Computed values

LDA against the same mixture predicts that Ba2Fe(CN)6 (P-3) (compare: mixture) has a LDA energy relative to the mixture of competing phases of 167 meV/atom.
LDA against the same mixture predicts that CoTiO2(OH)3 (P1) (compare: mixture) has a LDA energy relative to the mixture of competing phases of 63 meV/atom.
LDA against the same mixture predicts that samarium gallium antimonide (SmGaSb2) (C222_1) (compare: mixture) has a LDA energy relative to the mixture of competing phases of -13 meV/atom.
LDA against the same mixture predicts that Bi3ThO4F5 (P2_1/m) (compare: mixture) has a LDA energy relative to the mixture of competing phases of 32 meV/atom.
LDA against the same mixture gives Bi3NF6 (Pbcm) (compare: mixture) a LDA energy relative to the mixture of competing phases of 90 meV/atom.
LDA against the same mixture predicts that Chevrel-phase lead molybdenum sulfide (compare: mixture) has a LDA energy relative to the mixture of competing phases of 16 meV/atom.